DFT results

Bi4O5I2 in P2_1/c by r2SCAN -> electronic dielectric permittivity εel (r2SCAN meta-GGA) 5.37
defect chalcopyrite CdAl2Se4 in I-4 by r2SCAN+rVV10 -> κ_lat along the a axis at room temperature from the phonon Boltzmann equation in r2SCAN 4.71 W/mK, lattice thermal cond. κ_latt ∥ b (T = 300 K, r2SCAN, Boltzmann eq.) 4.71 W/mK, c-axis κ_lat at room temperature from first-principles Boltzmann transport (r²SCAN) 4.85 W/mK, r2SCAN BTE mean free path Λ50 at 50% thermal conductivity accumulation at room temperature 92.7 nm, direction-averaged phonon thermal conductivity of the isotopically pure crystal at room temperature from the Boltzmann transport equation with r2SCAN 4.85 W/mK, r2SCAN BTE 4ph share of heat-carrying phonon scattering at room temperature 8.6 %
rhombohedral Bi2Te3, temperature: 300 by Boltzmann equation in r2SCAN+D4 -> orientation-averaged phonon thermal conductivity at room temperature from r²SCAN Boltzmann transport calculations 1.71 W/mK, 300 K lattice thermal conductivity (LTC) in the lowest-κ direction from r2SCAN Boltzmann transport calculations 0.72 W/mK, κL,max/κL,min at room temperature (r2SCAN, BTE) 3.04, average relative linewidth ⟨Γ/ω⟩ at room temperature from the r2SCAN phonon Boltzmann equation 2.40 %, coherence fraction κC/(κP + κC) at room temperature from r2SCAN BTE calculations 6.00 % [experimental value: thermal conductivity = 1.45 W/(m K) (p-type)]
YNi4Cu8 in I4/mmm by r2SCAN -> formation energy per atom -0.1 eV per atom
CrB-type YGe in Cmcm, (111) slab by r2SCAN -> γ_surf 1.0 J/m2
3R-CaGe2 in R-3m by r2SCAN -> net magnetic moment μ 0.0 μB/atom
IrMnY in Imma by r2SCAN -> V/N 18 Å³ per atom
Hf2(CN2)N2 in P-3m1, temperature: 300 by HSE06 -> κL along the highest-κL direction (BTE, HSE06, 300 K) 3.31 W/mK, mean phonon thermal conductivity κph at room temperature for isotopically pure material (Boltzmann transport, HSE06) 3.31 W/mK, fraction of the scattering of heat-carrying phonons arising from four-phonon (4ph) processes in an HSE06 Boltzmann transport calculation at room temperature 23.9 %, Λ at κ_cum/κL = 0.5 (HSE06 phonon BTE, 300 K) 7.5 nm, 300 K lattice thermal conductivity (LTC) along a from the Peierls–Boltzmann equation using HSE06 3.30 W/mK, lattice contribution to the thermal conductivity along b at room temperature (Boltzmann transport, HSE06 hybrid functional) 3.30 W/mK
VMg2O3 in I4/mmm, temperature: 300 by r2SCAN+U -> four-phonon contribution to the total scattering rate of heat-carrying phonons at room temperature (BTE, r2SCAN+U) 8.1 %, MFP above which phonons contribute half of κL at room temperature from the Boltzmann transport equation with r²SCAN+U 38.3 nm
MgBe2Te3 in Cmc21, temperature: 300 by r2SCAN+rVV10 -> lattice thermal conductivity along the most conductive direction at room temperature (BTE, r2SCAN) 18.48 W/mK, direction-averaged phonon thermal conductivity of the isotopically pure crystal at room temperature from the Boltzmann transport equation with r2SCAN 20.13 W/mK, r2SCAN BTE 4ph share of heat-carrying phonon scattering at room temperature 11.6 %, r2SCAN BTE mean free path Λ50 at 50% thermal conductivity accumulation at room temperature 121.4 nm, κ_lat along the a axis at room temperature from the phonon Boltzmann equation in r2SCAN 15.38 W/mK, lattice thermal cond. κ_latt ∥ b (T = 300 K, r2SCAN, Boltzmann eq.) 17.10 W/mK
Ga2Hg5S8 in I-4m2 by a photodiode's simulation (drift-diffusion, with HSE06's gap and AMSET on r2SCAN's bands) -> photodiode f_3dB 5.83 GHz, η × f_3dB 5.83 GHz, saturation photocurrent per unit area 386.0 A/cm², photodiode quantum efficiency (QE) at 355 nm 100 %
Y3Se4 in Cmmm by r2SCAN -> density 5.12 g/cm^3, E_hull (compound itself excluded from the hull) -2 meV/atom, atomisation energy per atom 5.38 eV per atom, density of states at the Fermi level 0.25 per eV per atom
TbFe6Al6 in Immm by r2SCAN -> formation energy per atom -0.3 eV per atom
Ag2CdSiTe4 in I-42m by HSE06+D3 -> formation energy per atom -0.2 eV per atom
Cu5SnO4(BO3)2 in P21/c by Boltzmann equation in r2SCAN+U -> κC/(κP + κC) at room temperature (r2SCAN+U phonon BTE) 16.21 %, mean phonon Γ/ω at room temperature (r2SCAN+U BTE) 1.72 %
Al2LaSi2 in P-3m1, (10-12) slab by r2SCAN -> workfunction 4.1 eV
TiCrAs2 in P-3m1 by r2SCAN -> formation energy per atom -0.7 eV per atom
CuRb3O2 in P2_1/c, (10-2) slab by r2SCAN -> γ_surf 0.3 J/m2
CuRh2ErB in P4/mmm by r2SCAN -> modulus of elasticity in shear 41.9 GPa, Young's modulus E 117 GPa
ZnAl2GeN4 in I-42m by HSE06 -> V/N 11 Å³ per atom
GaFe6 in R-3m by r2SCAN+rVV10 -> largest site-resolved magnetic moment 2.75 Bohr magnetons, magnetisation μ0M 2.14 T, abs((N_↑ − N_↓)/(N_↑ + N_↓)) at EF 17 %, energy gain of the FM state over the most stable alternative spin configuration 69 meV per magnetic atom
MgIrSb in F-43m by G0W0@r2SCAN -> G0W0 electron lifetime at 2 eV 4.9 fs, λ_IMFP of electrons at an energy of 2 eV (G0W0) 4.8 nm, λ_IMFP of electrons at an energy of 5 eV (G0W0) 1.6 nm, hot-hole lifetime at 2 eV (G0W0) 4.5 fs, inelastic mean free path (IMFP) of 2 eV holes from G₀W₀ 1.0 nm
MgBa2H6 in P-3m1, temperature: 300 by HSE06 -> component of the lattice thermal conductivity tensor along c at room temperature (DFT-HSE06, BTE) 5.61 W/mK
ZnSr2N2 in I4/mmm by MPB, on r2SCAN with the gap of HSE06 -> minimum center-to-center spacing of two waveguides at a wavelength of 1550 nm 1554 nm